Calculated properties

Crystal; Space group; Case; Method; Remark; Result
tetragonal Pb3S2Se(110); I4/mmm; d_slab = 9.0 Å; PBE0@PBE; -; EA 3.04 eV
monoclinic NaBS2(010); P2_1/c; d_slab = 8.2 Å; RPBE; doubtful: it includes the strain energy of another functional's geometry; specific surface energy 0.28 J m-2
gamma-Si2GeN4; -; -; DFT-PBE; -; volume per atom 9.0 Å³/atom
monoclinic Ge3SSeTe; Cm; germanium-site lithium (LiGe) (next to 3 Se and 3 Te), -1.5% (11-20) epitaxial strain, dopant fraction 1/12; DFT-PBE; -; substitution energy -1.40 eV
KScSTe; R3m; (11-20) surface, 8.1 Å film; DFT-PBE; -; "nearest-neighbor distance averaged over all atoms 2.721 angstrom; slab thickness between the outermost nuclei 7.032 angstrom; smallest interatomic separation 2.454 angstrom"
Ta2NbC3; I4/mmm; -; DFT-PBEsol; -; "unit cell dimension a 3.140 angstrom; c-axis length 13.34 angstrom; crystal density 12.40 g/cc; nearest-neighbor distance averaged over all atoms 2.205 angstrom; smallest interatomic separation 2.189 angstrom"
orthorhombic ZnSiH6; Imma; neutral vacancy on the silicon sublattice (VSi), periodic cell with 32 atoms; B3LYP; -; "computed widest band gap in the vicinity of the Fermi level 2.945 eV; computed HOMO-LUMO gap 2.945 eV"
CaAl2Si2-type BaCd2As2(10-11); -; d_slab = 6.9 Å; HSE06@PBE; -; valence band maximum below the vacuum level 4.49 eV